Simulation summary

With r2SCAN+rVV10, we obtain for the (10-14) surface of MgCdSe2 [R3m] (ending in half a plane of MgCd over 2 Se) an avg. surface energy γ$_s$ of 0.74 J m⁻², an E$_{SS}$ − E$_V$ (filled surface states) of 0.34 eV and an isotropic part of the mean tensile surface stress of -0.3 N/m.

Calculations on a (10$\bar{1}$1)-oriented surface of YCo$_3$ [R$\bar{3}$m, No. 166] (Y-terminated, with Co beneath and, on the other side, Co-terminated, with Y beneath) with r2SCAN yield an avg. surface energy γ$_s$ of 1.63 J m⁻² and an isotropic part of the mean tensile surface stress of 2.8 N/m.

Calculations on the (10-10) surface of LaYAg2Sn2 [P3m1] (ending in AgSn over LaY) with r2SCAN yield an avg. surface energy γ$_s$ of 1.29 J m⁻² and an isotropic part of the mean tensile surface stress of 0.9 N/m.

Calculations on a (100)-oriented surface of SrAu$_4$Al$_8$Si [P4mm, No. 99] (Au$_2$Al$_4$Si-terminated, with SrAu$_2$Al$_4$ beneath and, on the other side, SrAu$_2$Al$_4$-terminated, with Au$_2$Al$_4$Si beneath) with r2SCAN yield an avg. surface energy γ$_s$ of 1.22 J m⁻² and an isotropic part of the mean tensile surface stress of 1.1 N/m.

Calculations on a (10$\bar{1}$1)-oriented surface of TiMn$_2$ Laves phase (Ti-terminated, with 2 Mn beneath and, on the other side, TiMn-terminated, with Mn beneath) with r2SCAN yield an avg. surface energy γ$_s$ of 2.29 J m⁻² and an isotropic part of the mean tensile surface stress of -0.1 N/m.

With r2SCAN, we obtain for a (001)-oriented surface of HfZrAu [I4mm, No. 107] (Zr-terminated, with Hf beneath and, on the other side, Au-terminated, with Hf beneath) an avg. surface energy γ$_s$ of 1.61 J m⁻² and an isotropic part of the mean tensile surface stress of 1.3 N/m.

Calculations on the (0001) surface of LiTi3S6 [P-3m1] (ending in S over Ti and S) with r2SCAN+rVV10 yield an avg. surface energy γ$_s$ of 0.19 J m⁻², a cleavage energy of 24.3 meV/Å^2 and an isotropic part of the mean tensile surface stress of -0.1 N/m.

With r2SCAN, we obtain for a (10$\bar{1}$0)-oriented surface of LaZn$_5$ [P6/mmm, No. 191] (LaZn-terminated, with Zn beneath and, on the other side, Zn-terminated, with 2 Zn beneath) an avg. surface energy γ$_s$ of 1.12 J m⁻² and an isotropic part of the mean tensile surface stress of 1.4 N/m.

With r2SCAN+rVV10, we obtain for a (110)-oriented surface of Zn$_2$Sn$_2$Sb$_3$As [C2, No. 5] (Sb-terminated, with Zn beneath and, on the other side, Zn-terminated, with As beneath) an avg. surface energy γ$_s$ of 0.71 J m⁻² and an isotropic part of the mean tensile surface stress of 1.1 N/m.

Calculations on a (100)-oriented surface of CrGa$_4$ [Im$\bar{3}$m, No. 229] (terminated by 4 Ga, with Cr beneath and, on the other side, Cr-terminated, with 4 Ga beneath) with r2SCAN yield an avg. surface energy γ$_s$ of 1.86 J m⁻² and an isotropic part of the mean tensile surface stress of 0.5 N/m.

With r2SCAN, we obtain for a (10$\bar{1}$0)-oriented surface of SrAlGe [P$\bar{6}$m2, No. 187] (Al-terminated, with Ge beneath and, on the other side, Sr-terminated, with Ge beneath) an avg. surface energy γ$_s$ of 0.87 J m⁻² and an isotropic part of the mean tensile surface stress of 1.3 N/m.

With r2SCAN+rVV10, we obtain for the (110) surface of Ag2CuAsSe4 [I-4] (ending in Se over AgAs and, on the other side, ending in Se over AgCu) an avg. surface energy γ$_s$ of 0.46 J m⁻² and an isotropic part of the mean tensile surface stress of 0.7 N/m.

Calculations on a (110)-oriented surface of HfPd [Pm$\bar{3}$m, No. 221] (HfPd-terminated, with HfPd beneath) with r2SCAN yield an avg. surface energy γ$_s$ of 1.50 J m⁻² and an isotropic part of the mean tensile surface stress of 3.9 N/m.

Calculations on a (011)-oriented surface of Zr$_3$Cr$_2$Ga$_6$ [Pmmn, No. 59] (Ga-terminated, with ZrGa beneath and, on the other side, terminated by 2 Cr, with Ga beneath) with r2SCAN yield an avg. surface energy γ$_s$ of 1.58 J m⁻² and an isotropic part of the mean tensile surface stress of 1.9 N/m.

With r2SCAN, we obtain for a (100)-oriented surface of CoPt$_7$ [Fm$\bar{3}$m, No. 225] (terminated by 4 Pt, with CoPt$_3$ beneath and, on the other side, CoPt$_3$-terminated, with 4 Pt beneath) an avg. surface energy γ$_s$ of 2.14 J m⁻² and an isotropic part of the mean tensile surface stress of 3.0 N/m.

Calculations on a (0001)-oriented surface of Nb$_2$RhAl$_3$ [P6$_3$/mmc, No. 194] (Nb-terminated, with Rh beneath and, on the other side, terminated by 3 Al, with Nb beneath) with r2SCAN yield an avg. surface energy γ$_s$ of 2.50 J m⁻² and an isotropic part of the mean tensile surface stress of 2.6 N/m.